DFT results

| crystal | case | theory | remark | log10 of the uptake rate on Ru(0001) over that on SiO2 (150 °C) |
|---|---|---|---|---|
| bare Ru(0001) vs. a-SiO2 (4.1 OH/nm²) | initial uptake of tricarbonyl(trimethylenemethane)ruthenium after the inhibitor 3-hexyne (100 Pa; a full layer wherever it stays), precursor gas at 10 Pa | transition-state theory on rev-vdW-DF2//r2SCAN+rVV10 (no better than guessing on published processes) | this method missed its lab check on sticking probabilities; first steps on ideal surfaces, not a film's selectivity; one patch of a glass that a learned potential made; the reference surface relaxed to a lower form; the slab has a lower form; this approach missed its lab check on selectivity; uptake on Ru(0001) is rough | -16.4 |